missing O atom near the interface of amorphous SiO₂ with amorphous InGaZnO₄, 2.2 Å into the amorphous InGaZnO4 from interface 2 | DFT-r2SCAN (remark: one site in one model; one charge is only metastable; the glass itself may hold the carrier; includes a wider rearrangement of the stack; an unsure charge correction; a lower structure may be missing; the same calculation in HSE06 missed its lab check) | defect level (+2/0) above E_V of a-InGaZnO₄ 1.86 eV